At the r²SCAN+D3(BJ) level, a substitutional Hf impurity at the Bi site (Hf_{Bi}) in BiIn₃Se₆ (P2₁/m, #11) (1/4 substitution) shows a substitution energy E_sub of -2.28 eV.
At the PBEsol level, a substitutional Tl impurity at the In site (Tl_{In}) (site 3 of 3) in Sr₂AuIn₃ (Cm, #8) (1/12 substitution) shows a density of states N(E) averaged over approximately E_F ± 0.4 eV of 0.473 states/eV per atom.
According to r2SCAN, a neutral N vacancy defect (Vac_{N}) in Y₆Al₂N (Fm3̄m, #225) (supercell of 36 atoms) has a density of states N(E) averaged over approximately E_F ± 0.4 eV of 0.832 states/eV per atom.
According to r²SCAN+SOC, a (100)-oriented surface of LaIrGe₂Si (I4mm, #107) (4.4 Å thick layer) has a density of states N(E) averaged over approximately E_F ± 0.2 eV of 0.636 states/eV per atom.